With PBEsol+D3(BJ), we obtain for As2OSeS [C2/m] (remark: doubtful: it includes the strain energy of another functional's geometry) an energy of mixing from As2OS2 and As2OSe2 in the C2/m structure of -0.068 meV/atom.